Computed values

a-Si₃N₄ with an areal density of 4.3 per nm² for NH₂ and 4.3 per nm² for NH, reaction Ru(dmbd)(CO)3 → Ru(dmbd)(CO)2* + CO (Ru(dmbd)(CO)3 = tricarbonyl(2,3-dimethylbutadiene)ruthenium) at a full inhibitor layer of acetic acid (bound by AcOH + NH2* → C2H3O2* + NH3; 4.3 per nm²), 1.16 nm² cell, gas at 10 Pa by transition-state theory on HSE06-D3(BJ)//r2SCAN+rVV10 (remark: not checked against measurements; a spectator ligand has slipped on or left its metal; its edge-sharing tetrahedra may be unusually reactive; one patch of a glass that a learned potential made; the slab has a lower form; with estimated vibrations) => log10 of the site-normalized net reaction rate in s⁻¹ at 150 °C, with competing channels neglected -25.0, log10 of the site-normalized net reaction rate in s⁻¹ at 250 °C, with competing channels neglected -20.3, log10 of the site-normalized net reaction rate in s⁻¹ at 350 °C, with competing channels neglected -17.1
methylated a-SiO₂ slab modeling SiOCH, bearing 2.8 Si-CH₃ groups and 1.4 OH groups per nm², reaction O-H* + CoCp(CO)2 → O-Co(CO)2* + CpH (CoCp(CO)2 = dicarbonyl(cyclopentadienyl)cobalt), 1.45 nm² cell, gas at 10 Pa by transition-state theory on ωB97M-V//r2SCAN+rVV10 (remark: r2SCAN+rVV10 missed its lab check on sticking probabilities; a structure isn't fully relaxed; one patch of a glass that a learned potential made; the slab may have a lower form) => log10 of the site-normalized net reaction rate in s⁻¹ at 150 °C, with competing channels neglected -14.6, log10 of the site-normalized net reaction rate in s⁻¹ at 250 °C, with competing channels neglected -12.0, log10 of the site-normalized net reaction rate in s⁻¹ at 350 °C, with competing channels neglected -10.2, log10 of the site-normalized net reaction rate in s⁻¹ at 450 °C, with competing channels neglected -8.9
bare C54-TiSi₂(001) slab, reaction Hf(NMe2)4 → C8H23HfN4* + H* (by C-H scission; Hf(NMe2)4 = tetrakis(dimethylamido)hafnium) at a full inhibitor layer of butanethiol (bound by BuSH → C4H9S* + H*; 5.1 per nm²), 1.57 nm² cell, gas at 10 Pa by transition-state theory on optB88-vdW//r2SCAN+rVV10 (remark: not checked against measurements; a higher saddle may lie on the way; a product has no bond to the surface, and might desorb; an unconfirmed saddle; the slab has a lower form; with estimated vibrations) => log10 of the site-normalized net reaction rate in s⁻¹ at 150 °C, with competing channels neglected -37.7, log10 of the site-normalized net reaction rate in s⁻¹ at 250 °C, with competing channels neglected -31.8, log10 of the site-normalized net reaction rate in s⁻¹ at 350 °C, with competing channels neglected -27.9
clean (100) surface of TiN, reaction [C2H5O]* + MoO2Cl2 → Cl* + [C2H5O]MoO2Cl at a full inhibitor layer of ethanol (bound by EtOH → C2H5O* + ½ H2; 6.7 per nm²), less one molecule per cell,, 1.78 nm² cell, gas at 10 Pa by transition-state theory on rev-vdW-DF2//r2SCAN+rVV10 (remark: not checked against measurements; its electronic state is in doubt; no saddle was found; the adsorbed product is only the whole precursor, with a bridging ligand; the products lie above the transition state; with estimated vibrations) => log10 of the site-normalized net reaction rate in s⁻¹ at 250 °C, with competing channels neglected -12.8, log10 of the site-normalized net reaction rate in s⁻¹ at 400 °C, with competing channels neglected -5.4, log10 of the site-normalized net reaction rate in s⁻¹ at 550 °C, with competing channels neglected -0.7
clean (110) surface of tungsten, reaction Mo(C6H6)2 → C12H11Mo* + H* (by C-H scission) at a full inhibitor layer of butanethiol (bound by BuSH → C4H9* + S* + ½ H2; 2.7 per nm²), less one molecule per cell,, 1.48 nm² cell, gas at 10 Pa by transition-state theory on rev-vdW-DF2//r2SCAN+rVV10 (remark: not checked against measurements; a by-product's leaving isn't counted; a higher saddle may lie on the way; a spectator ligand has slipped on or left its metal; a structure isn't fully relaxed; an unconfirmed saddle; assumes that the H is carried off; other bonds change too; the inhibitors move aside, over an unknown barrier; with estimated vibrations) => log10 of the site-normalized net reaction rate in s⁻¹ at 150 °C, with competing channels neglected 4.2, log10 of the site-normalized net reaction rate in s⁻¹ at 250 °C, with competing channels neglected 4.2, log10 of the site-normalized net reaction rate in s⁻¹ at 350 °C, with competing channels neglected 4.1
bare Mo(110), reaction SiMe3(NMe2) → SiC4H12N* + CH3* (SiMe3(NMe2) = (dimethylamino)trimethylsilane), 1.12 nm² cell, gas at 10 Pa by transition-state theory on optB88-vdW//r2SCAN+rVV10 (remark: r2SCAN+rVV10 missed its lab check on sticking probabilities; the product can fall back, so it assumes a further step that takes 1 s; with estimated vibrations) => log10 of the site-normalized net reaction rate in s⁻¹ at 150 °C, with competing channels neglected 3.1, log10 of the site-normalized net reaction rate in s⁻¹ at 250 °C, with competing channels neglected 1.8, log10 of the site-normalized net reaction rate in s⁻¹ at 350 °C, with competing channels neglected -0.5, log10 of the site-normalized net reaction rate in s⁻¹ at 450 °C, with competing channels neglected -2.6
amorphous HfO₂ with 6.7×10¹⁴ OH/cm², reaction O-[C4H12NSi]* + HfCp2Me2 → O-Hf(C5H5)2Me* + [C4H12NSi]Me (HfCp2Me2 = bis(cyclopentadienyl)dimethylhafnium) at a full inhibitor layer of bis(dimethylamino)dimethylsilane (bound by SiMe2(NMe2)2 + H* → SiC4H12N* + C2H7N; 1.7 per nm²), 1.19 nm² cell, gas at 10 Pa by transition-state theory on r2SCAN+rVV10 (remark: not checked against measurements; a higher saddle may lie on the way; from a constrained structure, not a true saddle; one patch of a glass that a learned potential made; with estimated vibrations) => log10 of the site-normalized net reaction rate in s⁻¹ at 150 °C, with competing channels neglected -36.3, log10 of the site-normalized net reaction rate in s⁻¹ at 250 °C, with competing channels neglected -29.9, log10 of the site-normalized net reaction rate in s⁻¹ at 350 °C, with competing channels neglected -25.5
amorphous Al₂O₃ with 7.2×10¹⁴ OH/cm², reaction O-H* + SiMe3(NMe2) → O-SiMe3* + HNMe2 (SiMe3(NMe2) = (dimethylamino)trimethylsilane), 1.11 nm² cell, gas at 10 Pa by transition-state theory on ωB97M-V//r2SCAN+rVV10 (remark: r2SCAN+rVV10 missed its lab check on sticking probabilities; a higher saddle may lie on the way; one patch of a glass that a learned potential made; the saddle may be that of another motion; the slab has a lower form) => log10 of the site-normalized net reaction rate in s⁻¹ at 150 °C, with competing channels neglected 0.5, log10 of the site-normalized net reaction rate in s⁻¹ at 250 °C, with competing channels neglected -0.1, log10 of the site-normalized net reaction rate in s⁻¹ at 350 °C, with competing channels neglected -0.6, log10 of the site-normalized net reaction rate in s⁻¹ at 450 °C, with competing channels neglected -0.9